DFT results

Task: estimate the HSE12s+SOC result for Cr2MnMo3V6 [Cmmm, no. 65] (-1.2% uniaxial strain along [010]).
Answer: density of states within about 0.4 eV of the Fermi level 0.596 states/eV per atom

Q: What does OFR2 give for Mn3SiTa2 [R-3m, no. 166]?
A: The density of states within about 0.2 eV of the Fermi level is 0.774 states/eV per atom, the spin polarisation near the Fermi level is 64.68 % and the largest spin moment on one atom is 1.237 μB.

Q: What does HSEsol give for NbRuTaV [P4mm, no. 99] (remark: without LO-TO splitting)?
A: The highest zone-center phonon is 298 cm⁻¹.

Q: What does PET-OMat-S (machine-learned potential) give for Ge4Ni2Pd [R-3m, no. 166] (+1.5% biaxial strain in the (0001) plane)?
A: The volume is 15.9 Å³ per atom.

Task: estimate the LDA result for GaAlNP [P3m1].
Answer: volume 14.8 Å³ per atom

Q: What does PBEsol give for AgCs2Se4Ta [Fddd, no. 70] (+2% uniaxial strain along [010])?
A: The lattice constant a is 6.015 Å, the lattice constant b is 14.74 Å, the lattice constant c is 24.89 Å, the density is 5.239 g/cm³, the mean distance to the nearest neighbour is 2.745 Å and the shortest distance from Ag to its first shell of neighbours is 2.614 Å.

Task: estimate the HSE06 result for Au2CaHf [P4/mmm, no. 123].
Answer: density of states within about 0.2 eV of the Fermi level 0.473 states/eV per atom and mean Fermi velocity 5.890 10⁵ m/s

Q: What does LDA give for Be2Pb3S3Se2 [R-3m] (remark: doubtful: it includes the strain energy of another functional's geometry)?
A: The formation energy is -0.42 eV per atom.

Task: estimate the HSE06+D3(BJ) result for Ge3S4Se4Si [Imm2, no. 44].
Answer: hole mass (harmonic mean over directions) 0.815 m_e, shear modulus (Hill average) 10.98 GPa, Young's modulus (Hill average) 28.12 GPa, highest zone-centre vibration of the computed cell 551.2 cm⁻¹, energy of mixing from SiSSe and GeSSe in the Cmmm structure 1.498 meV/atom and Poisson's ratio (Hill average) 0.280

Task: estimate the HSE06 result for L12 Pd3Ti [Pm-3m, no. 221].
Answer: theoretical band gap 0.00 eV

Task: estimate the CAM-B3LYP result for Cd3Hg2S5 [R3m, no. 160] (-1% uniaxial strain along [0001]).
Answer: theoretical band gap 3.60 eV

Q: What does HLE17 give for Cu3KSe2 [P-3m1, no. 164]?
A: The theoretical band gap is 2.64 eV.